{"compound": "Magnéli phase V4O7", "system": "transition: Curie", "expt.": "Curie-Weiss temperature = -20 K (fit above the metal-insulator transition)", "method": "r2SCAN+U fit to orders", "mean-field Curie temperature from energy mapping [K]": 244, "Weiss temperature θ from a fit to spin-configuration energies [K]": 156, "magnon bandwidth from energy mapping [meV]": 203, "spin stiffness D (fit to magnetic orderings) [meV Å²]": 122}